Computed values

| crystal | symmetry | case | method | result |
|---|---|---|---|---|
| monoclinic PS | C2/c | at 3 GPa | rVV10 | computed lowest direct bandgap 1.543 eV |
| trigonal HfO6Sn2 | P-31m | uniaxial strain ε = +1.2% along [0001] | LC-ωPBE | computed lowest direct bandgap 10.70 eV; elastic strain energy 0.925 meV atom⁻¹; axial stress under uniaxial loading (tensile positive) 2.100 GPa |
| tetragonal Cd2HgTe3 | P-4m2 | - | r²SCAN | computed lowest direct bandgap 0.538 eV |
| tetragonal NaNbSe4Tl2 | I-42m | - | TPSS | computed lowest direct bandgap 1.836 eV |
| rhombohedral CaClNSr | R3m | - | HSE06 | computed lowest direct bandgap 3.194 eV |
| wurtzite BeS | P6_3mc | +2% equibiaxial strain in (0001), other strain components zero | GLLB-SC | computed lowest direct bandgap 7.003 eV |
| BaGe2O5 | C2/c | - | HSE06 | computed lowest direct bandgap 4.060 eV |
| orthorhombic CdSb2Sr2 | Cmc2_1 | +1% [001] uniaxial strain, lateral dimensions fixed | revM11 | computed lowest direct bandgap 5.090 eV |
| tetragonal ordered Rb0.5K0.5LiSe | P4mm | under biaxial strain of -1.5% in the (110) plane | PBEsol+D3(BJ) | computed lowest direct bandgap 2.912 eV |
| cubic spinel Ga2O4Zn | - | - | LC-ωPBE | computed lowest direct bandgap 10.12 eV |
| tetragonal Br2Li2ORb2 | I4/mmm | - | revTPSS | computed lowest direct bandgap 2.282 eV |
| rhombohedral ordered Mg0.2Cd0.8Se | R3m | under biaxial strain of -2.4% in the (0001) plane | HSE06 | computed lowest direct bandgap 1.696 eV; elastic strain energy 9.198 meV atom⁻¹; average in-plane stress (tensile positive) -2.186 GPa |